Calculated properties

Within HSE06, Pb6Sn4Se4TeS5 (Pm) is found to have a calculated VBM–CBM gap of 0.65 eV.
Ti2Ag (I4/mmm) (+1.5% strain applied along the [100] axis) was studied in HSE06, where its calculated VBM–CBM gap equals 0.00 eV.